Simulation summary

Task: estimate the r²SCAN result for a Zn atom (bonded to 4 O; 2.96 Å from the defect) at an O vacancy holding two H (charge +2; as one H on metal and a hydroxyl; the missing O was bonded to 1 In and 2 Zn; nearest metals Zn at 1.7 Å, In at 2.1 Å, Zn at 2.5 Å, In at 3.4 Å and In at 3.5 Å) in amorphous In-Zn mixed oxide with a molar In-to-Zn ratio of 2:1 (remark: not checked against measurements; a learned potential made the glass; without the cell's charged background, about 0.2 eV higher per unit of positive charge; with the core hole its sign may differ).
Answer: initial-state Zn 1s core-level binding energy shift relative to the Zn average in the defect-free film 0.47 eV and initial-state chemical shift of the Zn 1s XPS binding energy from the same atom's defect-free value -0.07 eV

Q: What does HSE06-D3(BJ)//r²SCAN+rVV10 give for the reaction GaCl3(g) → GaCl2* + Cl* (dissociative adsorption; GaCl2 goes to the In adatom and Cl to the N rest atom) at an adatom and the nearest rest atom (bare In and bare N) on clean InN(000-1) surface with indium adatoms in a (2×2) arrangement (1.30 nm² cell) (remark: r2SCAN+rVV10 missed its lab check on barriers; a higher saddle may lie on the way; a spin crossing wasn't calculated)?
A: The ΔE‡ (from the adsorbed state) is 4.25 eV, the TS energy vs. separated reactants is -0.44 eV and the reverse activation energy is 0.98 eV.

Task: estimate the PBEsol on rescaled r²SCAN geometries result for phosphorus trapped by the aluminum vacancy in purple plague in Fm-3m (P next to 4 Au and 6 Al, including the vacancy's formation, P taken from PH3 with release of H2, removed Al referred to the pure element) (remark: not checked against measurements).
Answer: solution energy E_sol excluding zero-point energy 1.13 eV and ΔE_sol (with r2SCAN ZPE correction) 0.94 eV

Task: estimate the PBEsol result for a 6-atom Rh cluster on α-cristobalite SiO2(101) with 4.9 single silanols per nm² (lowest form found, unreacted with the surface) (remark: the same calculation in r2SCAN+rVV10 missed its lab check; may include a change of the surface itself; the intact adatom is only metastable).
Answer: binding energy per atom relative to isolated adatoms (positive = bound) 2.07 eV

Q: What does PBEsol on HSE06 geometries give for a pair made of an indium-for-hafnium substitution and a titanium-for-hafnium substitution in monoclinic hafnium oxide (charge 0, spin 1/2, about C1 symmetry, nucleus: Ti with 7 O at 1.89 to 2.27 Å, part of the defect, 2.05 Å from the atom with the most spin) (remark: transition-metal guests' couplings missed their lab check; a lower, rearranged state exists; the orbital term is left out, and may be large)?
A: The axial component of the ⁴⁷Ti hyperfine tensor, (A∥ − a_iso)/2 is -0.15 MHz.

Task: estimate the HISS result for N_O near the a-Al₂O₃/a-InGaZnO₄ interface (2.7 Å into the amorphous InGaZnO4 from interface 2, at a site bonded to 1 Ga + 2 In + 1 Zn) (remark: one site in one model; a nearby site is lower; a lower state of another sort isn't counted; includes a wider rearrangement of the stack; an unsure charge correction; the same calculation in HSE06 missed its lab check).
Answer: effective Hubbard correlation energy U of the defect at charge +2 0.90 eV

Q: What does HISS give for Tc on Zn's site in wurtzite ZnO in P63mc (net spin 2 μB at charge +3 and 1 μB at charge +2) (remark: the spin is unsure; such values missed their lab check)?
A: The photoluminescence linewidth at 0 K for recombination of a conduction-band electron with the defect in charge state +3 is 0.50 eV and the PL FWHM (0 K, hole capture, initial charge +2) is 0.47 eV.

Task: estimate the HSE06 on r²SCAN geometries result for an O atom (bonded to 3 In; 3.72 Å from the defect) at interstitial H (charge -1; as H on metal; nearest metals In at 1.8 Å, Ga at 2.5 Å, Zn at 2.7 Å, In at 3.0 Å and Ga at 3.1 Å) in amorphous In-Ga-Zn-O (In:Ga:Zn = 3:2:1) (remark: such values missed their lab check; a learned potential made the glass; usually not the lowest form at this charge).
Answer: ¹⁷O quadrupolar coupling constant C_Q 3.39 MHz